TiNbAlC (P63mc) was studied in PET-MAD-S 1.6 (machine-learned potential), where its min. optical phonon freq. at Γ (imag. as negative) equals 91.90 1/cm. GaAl4P3Sb2 (R3m) was studied in DFT-PBEsol, where its min. optical phonon freq. at Γ (imag. as negative) equals 37.16 1/cm. ordered GaTe0.25Se0.75 (P2/m) was studied in PET-OMAD-S+D3(BJ) (machine-learned potential), where its min. optical phonon freq. at Γ (imag. as negative) equals 20.74 1/cm. Within DFT-PBE, B4N2PAs (P3m1) is found to have a min. optical phonon freq. at Γ (imag. as negative) of 126.5 1/cm. Within MACE-MPA-0 (machine-learned potential), La2PtAuAl6 (Cm) is found to have a min. optical phonon freq. at Γ (imag. as negative) of 52.20 1/cm. Within MACE-MPA-0 (machine-learned potential), PtPdNi2Si2 (P3m1) is found to have a min. optical phonon freq. at Γ (imag. as negative) of 97.74 1/cm. Within DFT-PBEsol, Ga5P2As3 (Imm2) is found to have a min. optical phonon freq. at Γ (imag. as negative) of 64.77 1/cm. Mg2CdHg2S5 (I-4m2) was studied in DFT (LDA), where its min. optical phonon freq. at Γ (imag. as negative) equals 26.76 1/cm. ordered In0.5Ga0.5Sb (Cm) was studied in MACE-MPA-0 (machine-learned potential), where its min. optical phonon freq. at Γ (imag. as negative) equals 44.66 1/cm. MgHgZn3S5 (R3m) was studied in PET-OMAD-S (machine-learned potential), where its min. optical phonon freq. at Γ (imag. as negative) equals 29.70 1/cm. Within SevenNet-0 (machine-learned potential), CoAgSb2 (P-3m1) is found to have a min. optical phonon freq. at Γ (imag. as negative) of 67.98 1/cm. Within PET-OMat-S (machine-learned potential), Ta2WMoSi8 (Cmm2) is found to have a min. optical phonon freq. at Γ (imag. as negative) of 97.74 1/cm.